Calculated properties

Q: What does r2SCAN+rVV10 give for TlAuThTe3 (Cmcm)?
A: The density is 8.79 g/cm³, the energy above competing phases is -15 meV/atom and the cohesive energy is 4.21 eV/atom.

Task: estimate the r²SCAN result for ideal β-cristobalite beryllium fluoride.
Answer: bulk modulus 73 GPa
When BeF2 (amorphous) is measured, the bulk modulus is 19 GPa (adiabatic).

Task: estimate the HSE result for Na2As2Se3S (P1).
Answer: calculated band gap 1.79 eV

Q: What does r²SCAN give for MgRhF6 (R-3)?
A: The volume is 12.2 Å³/atom.